DFT results

Compound	Space group	System	Theory	Surface energy [J/m2]
orthorhombic PtSn4(1 1 0) slab	Ccce, #68	slab thickness = 8.4 Å	DFT-PBEsol	0.7